DFT results

* Al2 Ru3 Ta1 (P4/mmm): r2SCAN meta-GGA frequency of the lowest Γ-point optical mode (negative values denote imaginary frequencies) 95.55 1/cm